DFT results

Calculations on CoAgAl₂(100) surface (I-4m2) (thickness t = 9.1 Å) with LDA yield a calculated electronic band gap of 0.00 eV.

With rVV10, we obtain for a nanosheet of Hf₂TaSn₂Se₁₀ (C2/m) (2 monolayers) (remark: doubtful: the cells may differ in a second way, such as a distortion that only some of them made, so their differences needn't come from the stated change) a WF of 5.67 eV.

With LDA, we obtain for Ni5GeSi (P4/mmm) an electronic density of states near the Fermi level (within about 0.4 eV) of 0.464 states/eV per atom.

With LAK, we obtain for Y₂VIr₂Rh (C2/m) an electronic density of states near the Fermi level (within about 0.4 eV) of 0.548 states/eV per atom.

With r²SCAN, we obtain for Ag₅AuCu₁₀ (Immm) a mean interatomic distance between silver and its 12 nearest neighbouring atoms of 2.695 angstrom.

With optB88-vdW, we obtain for a Pd dopant on an Al site (Pd_Al) in chalcopyrite CuAlS₂ (I-42d) (1 out of 8) (remark: doubtful: it includes the strain energy of another functional's geometry) a substitutional energy of 3.48 eV.

Calculations on BaRh₆Ge₄ (P-6m2) with LDA yield an electronic density of states near the Fermi level (within about 0.4 eV) of 0.443 states/eV per atom.

With SCAN+rVV10, we obtain for Ni₄Ag₃In₃ (P-3m1) an electronic density of states near the Fermi level (within about 0.4 eV) of 0.558 states/eV per atom.

Calculations on KSnH (Ama2) with sX-LDA yield a calculated electronic band gap of 0.51 eV.

With GGA-PBEsol, we obtain for MgZnPb₄Sn₂Se₄S₄ (Pm) (remark: doubtful: the gap is so narrow that the bands may be inverted) a CBM effective mass of 0.24 m0.

Calculations on a sheet of AlB3N2P2 (Cm) (2 layers) with rev-vdW-DF2 yield an optical absorption of the free-standing film at λ = 589 nm of 0.386 % and an optical absorption of the free-standing film at λ = 193 nm of 28.37 %.

With SevenNet-l3i5 (machine-learned potential), we obtain for Y₃Ag₂In (P4/mmm) a V/N of 25.3 A^3/atom.

Calculations on Cu₂Al₂S₃Te (C2) with LDA yield a ΔEf of -0.74 eV atom⁻¹.

With r²SCAN, we obtain for NbCo(10-10) surface (P6₃/mmc) (thickness t = 12.9 Å) a surface formation energy of 2.83 J/m2.

With LDA, we obtain for an O dopant on a F site (O_F) (site 3 of 5) in HPb₂PF₁₀ (P-1) (doped with 5% oxygen) a total spin moment per cell of 1 μB and a highest spin magnetic moment among all atomic sites of 0.906 μB.

With r²SCAN, we obtain for Hf₂Fe₃Sn(10-10) surface (P6₃/mmc) (thickness t = 8.8 Å) an electronic density of states near the Fermi level (within about 0.2 eV) of 0.614 states/eV per atom, a spin polarization near the Fermi level of -3.81 % and a highest spin magnetic moment among all atomic sites of 2.833 μB.